When a sheet of Cu2TiTe3 (space group P21/m) (2 layers) is calculated with r2SCAN+D3(BJ), the cleavage energy is 0.42 J/m².

We ran DFT-r2SCAN on triclinic Ru6Y4SiGe9 (space group P1, No. 1) (distant dopant pair) and found that its shortest distance between the two Si atoms is 4.567 Å.

We ran HSEsol on tetragonal Ga2CuIr2FeHf2 (space group P-4m2, No. 115) and found that its density of states within about 0.4 eV of the Fermi level is 0.282 states/eV per atom, its spin polarisation near the Fermi level is 16.16 % and its largest spin moment on one atom is 1.080 μB.

When terlinguaite (Hg2OCl) is calculated with HISS, the calculated widest gap near the Fermi level is 3.290 eV and the calculated gap between filled and empty levels is 3.290 eV.

When Zn substituting for In (site 1 of 6) in In6N3PAs2 (space group P3m1) (1 in 18) is calculated with DFT-HSE06, the density of states within about 0.4 eV of the Fermi level is 0.116 states/eV per atom.

We ran DFT-PBEsol on Mo_Fe in tetragonal Pt2FeTa (space group P4/mmm, No. 123) (1/8 substitution) and found that its substitution energy is 0.14 eV.

When the (10-10) surface of LaRu2NiGa4 (space group R-3m) (3.6 Å film) is calculated with DFT-r2SCAN, the work function is 3.85 eV.

We ran DFT-r2SCAN on Ge_Co in tetragonal HfCo2Si2 (space group I4/mmm, No. 139) (1/10 substitution) and found that its lattice constant a is 3.699 Å, its lattice constant c is 9.711 Å, its mean distance from the doped site to its 4 nearest neighbours is 2.389 Å and its change in volume per atom is 1.675 %.

We ran rVV10 on W2Mo3S6Se4 (space group Cm) and found that its bulk modulus is 54 GPa.

We ran optB88-vdW on the orthorhombic ZnSc2N (0 0 1) surface (space group Cmcm, No. 63) (slab thickness = 4.4 Å) (remark: doubtful: it includes the strain energy of another functional's geometry) and found that its surface energy is 1.60 J/m².

We ran DFT-PBEsol on Va_La× in hexagonal Ga2Rh3La (space group P6/mmm, No. 191) (pure-element reservoirs, 36-atom supercell) and found that its defect formation energy is 4.18 eV.

We ran DFT-PBEsol on Magnéli phase Ti8O15 and found that its density of states within about 0.4 eV of the Fermi level is 0.509 states/eV per atom, its spin polarisation near the Fermi level is 3.44 % and its largest spin moment on one atom is 0.052 μB.

We ran SOGGA on triclinic V2Nb2Zr3HfN8 (space group P1, No. 1) and found that its volume is 10.7 Å³ per atom.

When Va_Zr× (14-fold site) in hexagonal InZr2 (space group P6_3/mmc, No. 194) (36-atom cell, Zr-rich growth conditions) is calculated with N12 (remark: doubtful: it includes the strain energy of another functional's geometry), the defect formation energy is 2.18 eV.

When the (110) surface of Ti2Pd2GaSb (space group I-42d) (4.3 Å film) is calculated with DFT (LDA) (remark: doubtful: it includes the strain energy of another functional's geometry), the surface energy is 1.83 J/m².

When hexagonal Zn3Rh2Y3 (space group P-62m, No. 189) is calculated with DFT-PBEsol, the density of states within about 0.4 eV of the Fermi level is 0.734 states/eV per atom.